Si(100)-(2×1):H with one H per dimer Si, ordered monolayer of the alkene C4H8 (Si-H* + R-CH=CH2 → Si-CH2CH2R*, R = ethyl), 3.38 molecules per square nanometre, with 2 in the computational cell; optB88-vdW on rev-vdW-DF2 geometries (remark: not checked against measurements); reaction energy per molecule (from the uncoated surface and the gas, negative if favourable): -1.62 eV
TiSi2 (Fddd), free-standing (001) slab, 2.98 nm thick,, a < b < c setting, 14 atomic planes, 300 K, I ∥ [100]; PBEsol on rescaled r²SCAN geometries (remark: not checked against measurements); ballistic conductance per width: 21.0 G₀/nm; ballistic conductance per cross-sectional area: 0.547 ×10¹⁵ S/m²; ratio to the bulk's ballistic conductance per area: 0.813; ratio to the bulk's conductivity (at the same constant relaxation time): 0.653
β-Si3N4(0001) surface terminated with 6.0 NH2 and 6.0 NH per nm², band of the N-H stretch of hydrogen-bonded NH2 bonded to two Si (the higher in wavenumber of 2 such; one mode per cell) at the reacting site after the step N-H* + MoF6 → N-MoF5* + HF, cell area 1.5 nm²; rev-vdW-DF2 (remark: not checked against measurements; the product may have lower forms); infrared intensity (per cell, field normal to the surface): 140 km/mol
WO2Br2 adsorbed on W(110); r²SCAN+rVV10//rev-vdW-DF2 (remark: the same calculation in rev-vdW-DF2 missed its lab check on binding energies; a bond is so stretched that an adsorbate may be little more than its pieces); harmonic free energy of adsorption at 10 Pa (200 °C): -3.90 eV; harmonic free energy of adsorption at 10 Pa (300 °C): -3.61 eV; harmonic free energy of adsorption at 10 Pa (400 °C): -3.32 eV
aqueous conversion of [TaCl2(OH)3(H2O)] (octahedral, singlet) to [TaOCl2(OH)(H2O)2] (octahedral, singlet), water in the balanced reaction taken as liquid; ωB97M-V/SMD//B3LYP-D4 with 12 explicit outer waters and a learned potential's vibrations (remark: not checked against measurements; unsure by about 10 kJ/mol); standard Gibbs energy change at 25 °C: 5.0 kJ/mol
subsurface interstitial O under the Al/Ni-terminated NiAl(110) surface, the most weakly bound atom of an adsorbed layer of 5.7 O atoms/nm² (4 per cell), with the others left on the surface, most stable site up to 2.15 Å deep; rev-vdW-DF2; height of O above the clean surface's top atoms: -1.19 Å; distance from O to the nearest Al: 1.80 Å; distance from O to the nearest Ni: 2.01 Å; distance from O to the nearest other O of the layer: 2.71 Å; Bader charge of O: -1.44 e
amorphous MoO3 with 4.1 OH per nm² (a model of molybdenum's native oxide), reaction Hf(NMe2)4 → Hf(NMe2)3* + NMe2* (Hf(NMe2)4 = tetrakis(dimethylamido)hafnium) at a full inhibitor layer of acetic acid (bound by AcOH + OH* → C2H3O2* + H2O; 4.1 per nm²), 1.46 nm² cell; optB88-vdW//r²SCAN+rVV10 (remark: not checked against measurements; a lower path may exist; a structure isn't fully relaxed; from a constrained structure, not a true saddle; one patch of a glass that a learned potential made; other bonds change too; the reference layer relaxed to a lower form); transition-state energy (relative to the separated reactants): -1.19 eV; shift of the transition-state energy by the inhibitor (inhibited less uninhibited surface, each at its best site): 0.18 eV
non-crystalline HfO2 with 6.7 surface OH groups per square nanometer, reaction O-[C5H13O2Si]* + HfCp(NMe2)3 → O-Hf(C5H5)(NMe2)2* + [C5H13O2Si]NMe2* (HfCp(NMe2)3 = (cyclopentadienyl)tris(dimethylamido)hafnium) at a full inhibitor layer of trimethoxy(propyl)silane (bound by Si(nPr)(OMe)3 + H* → SiC5H13O2* + CH4O; 2.5 per nm²), less one molecule per cell,, surface cell area 1.19 nm², p = 10 Pa; transition-state theory on ωB97M-V//r²SCAN+rVV10 (remark: not checked against measurements; a by-product's leaving isn't counted; a higher saddle may lie on the way; an unconfirmed saddle; one patch of a glass that a learned potential made; other bonds change too; the product can fall back, so it assumes a further step that takes 1 s; with estimated vibrations); log10 of the net rate per site in s⁻¹, ignoring competing reactions (150 °C): -15.1; log10 of the net rate per site in s⁻¹, ignoring competing reactions (250 °C): -15.7; log10 of the net rate per site in s⁻¹, ignoring competing reactions (350 °C): -16.1
gas-phase electron-impact dissociative ionization ZrH2Cl + e⁻ → Cl⁺ + ZrH2 + 2e⁻; PBE0-D3(BJ)//ωB97X-D3(BJ) (remark: not checked against measurements; a structure keeps a stray imaginary mode); thermochemical threshold energy at 0 K: 18.22 eV
one Ag adatom on free-standing monolayer h-BN with a four-atom hole (one N and its three neighbours) whose 6 rim atoms are replaced by O; HSE06+rVV10 on r²SCAN+rVV10 geometries (remark: the same calculation in r2SCAN+rVV10 missed its lab check); binding energy (at its deepest site, against the free atom, positive if bound): 0.26 eV; energy relative to the free atom (at the transition state for passing through): 0.57 eV; energy relative to an adatom on the pristine sheet (at its deepest site): -0.08 eV; energy relative to an adatom on the pristine sheet (at the transition state for passing through): 0.75 eV
gas-phase reaction Co(mmp)2 → Co(mmp) + mmp, mmp: 1-methoxy-2-methyl-2-propoxo; PBE0-D3(BJ) (remark: not checked against measurements; a ground state's spin is unsure); bond dissociation enthalpy at 298 K: 433.8 kJ/mol; reaction entropy at 298 K and 1 bar: 211 J/(mol K)
GaN, F_i center, lowest formation energy configuration for each q; HSE (remark: not checked against measurements); relaxation volume (charge +1, Fermi level at the valence band top): 11.6 Å³; relaxation volume (charge +1, Fermi level at the conduction band bottom): 17.7 Å³; slope of the formation energy with tensile biaxial strain in the (001) plane (charge +1, Fermi level at the valence band top): -95 meV/%; slope of the formation energy with tensile strain under uniaxial stress along [100] (charge +1, Fermi level at the valence band top, minimum over orientations): -44 meV/%; slope of the formation energy with tensile strain under uniaxial stress along [100] (charge +1, Fermi level at the valence band top, maximum over orientations): -27 meV/%
amorphous In-Ga-Zn oxide (In:Ga:Zn = 3:1:1), O atom (neighbours Ga at 1.99 Å (which has 5 O), In at 2.16 Å (5 O), Ga at 2.20 Å (5 O), In at 2.38 Å (6 O)), defect-free, quenched sample 2, 1 eV broadening, energy scale calibrated to ZnO's measured peak; LAK with a full core hole on r²SCAN geometries (remark: not checked against measurements; a learned potential made the glass); peak cross-section of the O K-edge absorption (1st of 3 peaks): 0.89 Mb; peak cross-section of the O K-edge absorption (2nd of 3 peaks): 0.83 Mb; peak cross-section of the O K-edge absorption (3rd of 3 peaks): 0.32 Mb
gas-phase dissociative ionization e⁻ + CuCp(C2H4) → CuCp⁺ + C2H4 + 2 e⁻; PBE0-D3(BJ)//ωB97X-D3(BJ) (remark: not checked against measurements); thermochemical threshold energy at 0 K: 9.26 eV
amorphous InGaZnO4 (cooled at 3 K/ps), In atom (bonded to 5 O; 3.27 Å from the defect) at interstitial H (charge -1; as H on metal; nearest metals Zn at 1.8 Å, In at 2.0 Å, In at 2.4 Å, Ga at 2.7 Å and Ga at 2.7 Å); HSE06 on r²SCAN geometries (remark: such values missed their lab check, which had only other elements; a learned potential made the glass; usually not the lowest form at this charge); quadrupole coupling C_Q of ¹¹⁵In: -224 MHz
near-interfacial V_O defect with one H atom added, a-Al2O3 on a-InGaZnO4, d_int = 5.1 Å (in a-Al2O3, from interface #1); r²SCAN (remark: one site in one model; the passivant doesn't stay bonded at the defect; this method missed its lab check); O-H bond length (charge state +3): 0.971 Å; harmonic O-H stretch wavenumber (charge state +3): 3686 cm-1; anharmonic O-H stretch wavenumber (charge state +3): 3511 cm-1; harmonic O-D stretch wavenumber (charge state +3): 2683 cm-1; anharmonic O-D stretch wavenumber (charge state +3): 2590 cm-1